LiPrPtSn (space group F4̄3m) was studied in PBEsol, where its f → unoccupied band transition energy within Hubbard-I equals 3.9 eV.
Within PBEsol, Nd₄Sb₃ (space group I4̄3d) is found to have a f → unoccupied band transition energy within Hubbard-I of 5.0 eV.
EuTiO3Br (space group C2/m) was studied in PBEsol, where its f → unoccupied band transition energy within Hubbard-I equals 8.4 eV.
ytterbium orthoarsenate (space group Cmcm) was studied in PBEsol, where its f → unoccupied band transition energy within Hubbard-I equals 7.9 eV.